NbFeGe (space group Ima2), no spin; DFT (r2SCAN); density 8.75 g/cm³; cohesive energy 5.16 eV/atom; states at Fermi level 0.694 per eV per atom